Simulation summary

gas-phase negative ion formation via e⁻ + IrHF₃ → IrHF₂⁻ + F
functional: CCSD(T)//ωB97X-D3(BJ)
remark: not checked against measurements
thermochemical threshold energy at 0 K: 0.29 eV

amorphous Al2O3 with 7.2 OH per nm², reaction O-H* + Mo(NtBu)2(NMe2)2 → O-Mo(NtBu)2(NMe2)* + HNMe2 (Mo(NtBu)2(NMe2)2 = bis(tert-butylimido)bis(dimethylamido)molybdenum) at a full inhibitor layer of (dimethylamino)trimethylsilane (bound by SiMe3(NMe2) + H* → SiC3H9* + C2H7N; 2.7 per nm²), less one molecule per cell,, 1.11 nm² cell
functional: optB88-vdW//r2SCAN+rVV10
remark: not checked against measurements; crowded by its periodic images; from a constrained structure, not a true saddle; one patch of a glass that a learned potential made; the slab has a lower form; the true top may be higher
activation barrier (from the adsorbed state): 0.96 eV

Ni3Sn (space group Pmmn), with the a axis shorter than b
functional: TASK
remark: not checked against measurements
ballistic conductance per area (across the (111) plane): 0.755 ×10¹⁵ S/m²
ballistic conductance per area (mean over all planes): 0.743 ×10¹⁵ S/m²

theta-Al₂Cu (space group I4/mcm, no. 140), Co_Cu
functional: RPBE
remark: not checked against measurements
lowest principal value of the elastic dipole (positive if it expands the crystal): -3.1 eV
middle principal value of the elastic dipole (positive if it expands the crystal): -2.0 eV
highest principal value of the elastic dipole (positive if it expands the crystal): -2.0 eV

gaseous ReBr3, name: rhenium tribromide
functional: binary-encounter-Bethe (BEB) theory on Hartree-Fock orbitals with an ωB97M-V threshold
remark: not checked against measurements; Hartree-Fock's electronic state may differ from DFT's
total electron-impact ionization cross section at 10 eV: 0.124 Å²
total electron-impact ionization cross section at 12 eV: 0.557 Å²
total electron-impact ionization cross section at 15 eV: 2.90 Å²
total electron-impact ionization cross section at 20 eV: 7.09 Å²
total electron-impact ionization cross section at 30 eV: 12.0 Å²
total electron-impact ionization cross section at 50 eV: 15.5 Å²

aqueous-phase [TiF₂(H₂O)₄]2+, octahedral, singlet
functional: B3LYP-D4/C-PCM with no outer waters
bond length from Ti to F: 1.763 Å
shortest bond length from Ti to water: 2.019 Å
longest bond length from Ti to water: 2.087 Å

isolated Cu atom on defective free-standing ML 1H-WSe₂ (one V_Se, upper Se sublayer), at the transition state for passing through
functional: r2SCAN+rVV10
remark: the path crosses beside the opening
height above the sheet's mid-plane: -0.01 Å
Bader charge of Cu: 0.10 e
Hirshfeld moment of Cu: 0.03 μB
net spin moment: 1 μB
shortest Cu-W distance: 2.31 Å
shortest Cu-Se distance: 2.46 Å

CH2NCH2 adsorbed on Ni-terminated δ-Ni2Si(100) (axes b < a < c)
functional: optB88-vdW//rev-vdW-DF2
remark: the same calculation in rev-vdW-DF2 missed its lab check
formation energy (against CH4(g), NH3(g) and H2(g)): 2.19 eV

amorphous oxide with a metal composition of In:Ga:Zn = 2:2:1, In atom (bonded to 6 O at 2.16 to 2.34 Å), defect-free, quenched sample 5
functional: HSE06 on r2SCAN geometries
remark: such values missed their lab check, which had only other elements; a learned potential made the glass
quadrupole coupling C_Q of ¹¹⁵In: 145 MHz

isolated neutral Ni–Pb diatomic system, lowest electronic state found, relative to the separate atoms
functional: scalar-relativistic Hartree-Fock
remark: not checked against measurements; lacks spin-orbit coupling, which matters here
interaction energy (1 Å apart): 197.8 eV
interaction energy (1.1 Å apart): 128.3 eV
interaction energy (1.2 Å apart): 82.52 eV
interaction energy (1.3 Å apart): 53.79 eV
interaction energy (1.4 Å apart): 35.60 eV
interaction energy (1.5 Å apart): 23.76 eV

Si-O bond breaking by HF₂⁻(aq) in SiO₂ modeled as a Si(OH)₃-OSi(OH)₃ cluster, no further explicit waters, etchant at 1 mol/L, associative path
functional: LC-ωPBE-D3(BJ)/SMD//B3LYP-D4
remark: this method missed its lab check; with so few waters the separated reactants lie too high, so the etchant seems too reactive
Gibbs energy of the reactant complex relative to the separated reactants (25 °C): -11.5 kJ/mol
Gibbs energy of the first transition state relative to the separated reactants (Si-F forms, 25 °C): 24.4 kJ/mol
Gibbs energy of the intermediate relative to the separated reactants (adduct, 25 °C): 9.7 kJ/mol
Gibbs energy of the second transition state relative to the separated reactants (Si-O breaks and H transfer, 25 °C): 34.2 kJ/mol
Gibbs energy of the product complex relative to the separated reactants (25 °C): 4.2 kJ/mol

clean Si(001)-2×1, with one Ga atom just under the site, reaction SiH4(g) → SiH3* + H* (dissociative adsorption) at the two atoms of one dimer (bare Si and bare Si), 2.36 nm² cell
functional: HSE06-D3(BJ)//r2SCAN+rVV10
remark: not checked against measurements
adsorption energy before reaction (negative if bound): -0.50 eV
reaction energy (from the separated reactants to the product): -2.30 eV

amorphous SiO₂ surface carrying 4.1 × 10¹⁴ OH/cm², band of the bend of OH bonded to Si (mixed with the Si-O stretch of OH bonded to Si; motion of the slab's own bonds; the higher in wavenumber of 2 such; one mode per cell) at the reacting site before the step O-H* + SiPh(OMe)3 → O-SiPh(OMe)2* + MeOH, 1.5 nm² cell
functional: DFT-PBEsol
remark: not checked against measurements; one small patch, and a learned potential made the glass; less sure, as it couples to atoms that were held; rough, from few k-points
infrared intensity (per cell, summed over both in-plane directions): 280 km/mol

the reaction PF3* → PF2* + F* on Si-terminated Mo3Si(110)
functional: rev-vdW-DF2
P-F distance in the transition state (breaking bond): 2.01 Å
magnitude of the transition state's imaginary frequency (rigid slab): 178 cm-1
net Bader charge on the adsorbate in the transition state: -0.68 e
zero-point correction to the forward barrier: -0.04 eV

amorphous oxide with a metal composition of In:Ga:Zn = 1:3:2, O atom (bonded to 1 In and 2 Zn at 1.90 to 2.06 Å), defect-free, quenched sample 7
functional: LAK on r2SCAN geometries
remark: such values missed their lab check; a learned potential made the glass
quadrupole coupling C_Q of ¹⁷O: 4.34 MHz

gaseous C2F5Cl, name: chloropentafluoroethane
functional: binary-encounter-Bethe (BEB) theory on Hartree-Fock orbitals with an ωB97M-V threshold
remark: not checked against measurements
total electron-impact ionization cross section at 200 eV: 8.98 Å²
total electron-impact ionization cross section at 500 eV: 5.92 Å²
total electron-impact ionization cross section at 1000 eV: 3.77 Å²